Calculated properties

Crystal	Space group	Case	Method	Remark	Result
SiO2 (amorphous, dried, strained and exposed Si, free OH: 1.4/nm²)	-	O atom (bonded to H and C, and to Si of the surface) of intact adsorbed BuOH, coverage 0.69 per nm²	r²SCAN on r²SCAN+rVV10 geometries	one small patch, and a learned potential made the glass; the surface is metastable, as it has a lower form	Bader charge of O (ground state) -1.28 e; Bader charge of O (with the core hole, counting its charge) -0.82 e; adsorbate's gain of Bader electrons with the core hole (which overstates the charge transfer) 0.15
monoclinic HfO2	P21/c	Si on Hf's site next to a vacancy of O, charge 0, on the O site with 3 Hf at 2.04 to 2.14 Å	r2SCAN	-	Bader charge of O (one atom 4.0 Å from the defect's centre) -1.36 e; Bader charge of O (one atom 5.1 Å from the defect's centre) -1.34 e
monoclinic GaInO4Zn	P2/m, no. 10	Pt_Ga, Ga and Zn ordered in rows, charge +1	r2SCAN	-	Bader charge of O (mean over 4 atoms 2.0 Å from the defect's centre, the lower in value of 2 sorts there) -1.12 e; Bader charge of O (one atom 2.0 Å from the defect's centre, the higher in value of 2 sorts there) -1.00 e; Bader charge of Zn (mean over 4 atoms 3.2 Å from the defect's centre) 1.33 e; Bader charge of Ga (one atom 3.2 Å from the defect's centre) 1.91 e; Bader charge of Ga (one atom 3.4 Å from the defect's centre) 1.93 e; Bader charge of Zn (mean over 2 atoms 3.5 Å from the defect's centre) 1.35 e
alpha-Al2O3	R-3c	C on O's site next to Ge on Al's site, charge -1	r2SCAN	-	Bader charge of O (one atom 2.9 Å from the defect's centre) -1.58 e; Bader charge of O (one atom 3.0 Å from the defect's centre) -1.69 e; Bader charge of O (one atom 3.1 Å from the defect's centre) -1.69 e; Bader charge of Al (one atom 3.2 Å from the defect's centre) 2.52 e; Bader charge of O (one atom 3.4 Å from the defect's centre) -1.68 e; Bader charge of O (one atom 3.5 Å from the defect's centre) -1.69 e